1. tetragonal LaCuZnAl₂ (I4̄m2): DFT (PBEsol) (remark: without LO-TO splitting) highest zone-center phonon 340 cm-1
2. cubic ScPdAuZn (F4̄3m): MACE-MPA-0 (machine-learned potential) shear modulus (Hill average) 15.17 GPa, Young's modulus (Hill average) 43.38 GPa, elastic constant C11 104.0 GPa, elastic constant C12 101.3 GPa, elastic constant C44 44.34 GPa, Poisson's ratio (Hill average) 0.429
3. tI16-B₂CO, under 10 GPa pressure: vdW-DF2 calculated smallest direct gap 4.102 eV
4. LiSrN (P42/mmc): DFT (PBEsol) (remark: without LO-TO splitting) highest zone-center phonon 626 cm-1
5. cubic FeTaF₆ (Fm3̄m): DFT (PBEsol) density of states within about 0.2 eV of the Fermi level 0.600 states/eV per atom, spin polarisation near the Fermi level -100 %, largest spin moment on one atom 3.285 μB
6. tetragonal CsRbLi₂S₂ (P4mm): PET-MAD-S 1.6 (machine-learned potential) formation energy -1.41 eV/atom
7. Hg2Be3S3Te2 (R3m): DFT (PBEsol) volume 21.3 Å³/atom
8. triclinic V₂O₅ (P1̄), under 3 GPa pressure: DFT (r2SCAN) change in volume -7.784 %